We ran rev-vdW-DF2//r²SCAN+rVV10 on the etch step (*O)2SiCl2 + HCl(g) + H2O(g) → (*O)SiCl3 + *OH + H2O(g) (HCl breaking the Si-O back bond, with H2O as the proton's relay; once the site has reacted with 1 HCl) on α-cristobalite SiO2(101) with 4.9 Cl per nm² (1.63 nm² cell) (remark: r2SCAN+rVV10 missed its lab check on barriers) and found that its activation barrier (from the adsorbed state) is 1.46 eV, its transition-state energy (relative to the separated reactants) is 0.87 eV, its reverse barrier (from the adsorbed products) is 0.61 eV and its overall barrier (largest rise from any state to a later one, desorption included) is 1.46 eV.